First-principles data

rev-vdW-DF2 predicts that the reaction SiH4* → SiH3* + H* on Si-terminated TaSi2(10-12) precovered with 7.9 Br per nm² (1.53 nm² cell) (remark: this method missed its lab check on clean surfaces' barriers; the layer has a lower arrangement that the search missed; the surface itself rearranges; the layer rearranges into a higher form than its reference, and a lower one may exist; may include a further rebuilding of the surface; getting through the layer probably has a higher barrier) has an apparent activation energy relative to the gas-phase reactant of 0.97 eV.
r2SCAN gives an H atom (of a hydroxyl; nearest O at 0.971 and 2.02 Å; its O has In at 2.16 Å (which has 5 O), In at 2.21 Å (6 O)) at interstitial H (charge -1; as a hydroxyl; nearest metals In at 2.8 Å, In at 2.9 Å, Ga at 2.9 Å, In at 3.0 Å and In at 3.1 Å) in amorphous ternary oxide containing indium and gallium in a mole ratio of 2 to 1 (remark: such values missed their lab check, which had only other elements; a learned potential made the glass; metals trap two of the electrons, and in HSE06 such forms are almost never as stable as charge +1; includes a lasting rearrangement of the glass) a C_Q (e²qQ/h) of ²H of 0.276 MHz and an asymmetry parameter of the nuclear quadrupole interaction of 0.04.
r2SCAN+rVV10//rev-vdW-DF2 gives the reaction Pt(CH3)3(Cp)* → Pt(cyclo[CCHCHCHCH])(CH3)3* + H* on Si-terminated PtSi(011) (axes b < a < c) precovered with 2.5 H per nm² (1.58 nm² cell) (remark: the same calculation in rev-vdW-DF2 missed its lab check on clean surfaces' barriers) an Ea from the adsorbed reactant of 0.59 eV and an ETS(covered) − ETS(clean), both relative to the gas phase of -0.02 eV.
optB88-vdW//rev-vdW-DF2 predicts that the reaction CH3CH(CH3)OH* → CH3C(CH3)OH* + H* on Ru(0001) precovered with 1.3 dmbd per nm² (1.59 nm² cell, dmbd: 2,3-dimethylbutadiene) (remark: the same calculation in rev-vdW-DF2 missed its lab check on clean surfaces' barriers; any barrier to entering the layer is left out) has an apparent activation energy relative to the gas-phase reactant of -0.05 eV.
r2SCAN on HSE06 geometries predicts that Mg on Al's site next to Ti on Al's site in wurtzite AlN (P63mc) (charge +1, spin 1/2, about Cs symmetry, nucleus: N with 4 Al at 1.89 to 1.90 Å, 2.91 Å from the atom with the most spin) has a quadrupolar coupling constant CQ for nitrogen-14 of 0.42 MHz and a ∫(ρ↑ − ρ↓) dV over the atom's Voronoi cell of 0.065 electrons.
PBEsol gives the S-for-Sc substitution at the coincidence-type interphase boundary between (111)-oriented Al₃Sc and (0001)-oriented Ti (one solute atom per 0.87 nm², matched at 1:4 surface cells, rotated by 0°, Ti strained by -1.6% and -1.6%) (remark: the same calculation in r2SCAN missed its lab check; an idealized interface, with no sites tried inside the Ti; the conductor would break within itself first) a Rice-Wang embrittlement energy per solute atom, signed negative for embrittlers and positive for cohesion enhancers, solute ending up on the Ti fracture surface of -0.87 eV.
LAK on r2SCAN geometries predicts that an O atom (bonded to 3 In at 2.06 to 2.14 Å) (the higher in coupling of 2 such) in amorphous In2O3 (defect-free, quenched sample 6) (remark: such values missed their lab check; a learned potential made the glass) has a ¹⁷O quadrupolar coupling constant C_Q of 4.77 MHz.
HSE06 gives an O vacancy in amorphous In-Nb oxide (In:Nb = 5:1) (mean over sites, Fermi level at the conduction band minimum, against ½O2) (remark: a learned potential made the glass; not checked against measurements; single trapped electrons weren't searched, and may be lower in hybrids; some of its traps are shallow in r2SCAN, and may ionise in a larger cell; at some sites another trap is over 1 eV lower) an E^f (q = 0) of 3.56 eV.
optB86b-vdW predicts that an antiparallel bilayer of Bi2SeTe2 in AbCaB CbAcB stacking (sites lettered from the bottom, anions in capitals) (remark: not checked against measurements) has an E_VBM − E_vac (top side) of -5.271 eV and a CB edge position vs. top vacuum level of -4.670 eV.
r2SCAN gives an O atom (bonded to 2 Ga and 1 Zn; to 1 In, 2 Ga and 1 Zn without the defect; 3.91 Å from the defect) at interstitial H (charge -1; as a hydroxyl; nearest metals Zn at 2.6 Å, Zn at 2.6 Å, In at 2.6 Å, In at 2.8 Å and In at 2.8 Å) in amorphous multicomponent oxide with In, Ga and Zn cations in a mole ratio of 2:1:3 (remark: such values missed their lab check; a learned potential made the glass; it may ionize in a larger cell; metals trap two of the electrons, and in HSE06 such forms are almost never as stable as charge +1; includes a lasting rearrangement of the glass) a ¹⁷O quadrupolar coupling constant C_Q of 4.15 MHz and an asymmetry parameter of the nuclear quadrupole interaction of 0.77.
HSE06 ΔSCF on r2SCAN geometries predicts that La_Hf-N_O in ordered Hf₀.₅Zr₀.₅O₂ (#7) (polar orthorhombic phase, Hf and Zr in alternate (001) planes, charge +2, on the O site with 2 Hf at 2.12 to 2.24 Å and 2 Zr at 2.15 to 2.26 Å, atom: N with 2 O at 1.44 to 1.45 Å, 1 Hf at 2.13 Å, 1 Zr at 2.24 Å and 1 La at 2.77 Å, part of the defect) (remark: such values missed their lab check) has a N 1s core-level shift with respect to N_O in the -1 charge state of 6.30 eV.
HSE06 predicts that Si_Se point defect in suspended monolayer 1T-ZrSe₂ (remark: depends on the cell's size; not checked against measurements) has a formation energy when neutral (from diamond-structure Si and solid Se) of 4.38 eV.